Computed values

## CdMgTe$_2$ (P$\bar{4}$m2), V$_{\mathrm{Te}}$
r2SCAN+rVV10 with HSE06 band edges results
remark: further charges may be stable
zero-phonon line (ZPL) for hole capture at q = +1: 1.51 eV
Franck–Condon shift for hole capture at charge +1: 1.10 eV
average vibrational quantum for hole capture by a center of charge +1: 10 meV
lower-bound estimate of the Huang–Rhys parameter S for hole trapping in charge state +1: 111.9
classical NMP hole-capture barrier (initial charge state +1): 0.04 eV

## Sr2N (R-3m), Sr migration by the vacancy mechanism, path: the easiest
r2SCAN+rVV10 on a learned potential's paths results
diffusion energy barrier: 0.78 eV

## CdI2-type vanadium diiodide, (0001) surface, top layer I, then V
r2SCAN+U+rVV10 results
sphere-integrated magnetic moment of the topmost vanadium atoms: 2.70 Bohr magnetons

## Cd$_3$Se$_2$S (Cc), Se$_{\mathrm{i}}$
r2SCAN+rVV10 with HSE06 band edges results
luminescence band width at 300 K for capture of an electron by the defect with charge +1: 0.31 eV

## ZnAg$_2$SiTe$_4$ (I$\bar{4}$), Co$_{\mathrm{Zn}}$, at the allowed chemical potentials that minimize its formation energy
r2SCAN+rVV10 with HSE06 band edges results
formation energy in the +2 charge state with the Fermi level at the valence band maximum: 1.51 eV
formation energy in the +1 charge state with the Fermi level at the valence band maximum: 0.74 eV
formation energy in the 0 charge state with the Fermi level at the valence band maximum: 0.67 eV
formation energy in the -1 charge state with the Fermi level at the valence band maximum: 1.73 eV
formation energy in the -2 charge state with the Fermi level at the valence band maximum: 3.86 eV

## AlCa$_3$P$_3$ (Pnma), P$_{\mathrm{i}}$
r2SCAN with HSE06 band edges results
remark: further charges may be stable
acceptor ionization energy (0/-): 1.09 eV
trap depth E$_c$ − E$_t$ (0/-): 0.47 eV

## orthorhombic yttrium fluoride, Mo$_{\mathrm{i}}$ diffusion, doubly positive, unpaired electrons: 2
r²SCAN results
E$_m$ along [0 1 0]: 1.90 eV
three-dimensional diffusion barrier (upper limit): 2.32 eV

## C$_7$H$_3$NO$_4$Pb (P2$_1$/c), (100) surface, top layer a half layer of H, then H, from the bulk band edges
HSE results
ionization energy: 6.03 eV